m-hafnium oxide, Si replacing Hf, total magnetic moment 0 μB for q = 0 and 1 μB for q = -1, metastable configuration at q = 0 by HISS (remark: one vibration describes it poorly; from an extrapolated curve; such barriers missed their lab check, and real ones can be far lower) → classical thermal barrier for electron capture from the 1D configuration-coordinate model, starting charge state 0 0.45 eV, Marcus barrier for conduction-band electron capture by the 0 charge state 0.17 eV